Calculated properties

crystal & system & functional & remark & defect effective U parameter centered on charge state 0 [eV] & defect effective U parameter centered on charge state -1 [eV] \\
\hline
carbon substituted for silicon near the interface of SiO$_2$ with the (1$\bar{1}$00) face of 4H-SiC & 3-C, 1-O bonded site in 4H-SiC, 1.3 Å from interface 2 & r²SCAN & one site in one model; the same calculation in HSE06 missed its lab check & 3.86 & -0.28 \\